## Pt$_2$Bi$_2$O$_7$ pyrochlore
DFT (r2SCAN) results
formation energy: -1.0 eV/atom

## V$_2$ZnCuO$_6$ in #1
r2SCAN+U results
formation energy: -1.9 eV/atom

## Mn3Fe in Immm, (110) surface
DFT (r2SCAN) results
surface energy σ: 2.1 J m⁻²

## In$_3$ScS$_6$ in #146
r2SCAN+rVV10 results
mass density: 4.43 g/cc
decomposition energy ΔE$_d$ (compound minus competing phases): 29 meV atom⁻¹
cohesive energy E$_c$: 4.17 eV/atom

## Zr$_3$GaN$_5$ in #12, no spin
DFT (r2SCAN) results
computed bandgap: 1.1 eV

## CuLaSiTe$_4$ in #9
HSE06+D3 results
computed bandgap: 1.4 eV

## CdK$_4$O$_3$ in #44
hybrid DFT (HSE06) results
computed minimum direct band gap: 2.68 eV
computed band gap with SOC: 2.61 eV

## TaBF$_8$ in #2
r2SCAN+rVV10 results
V/N: 13 A^3/atom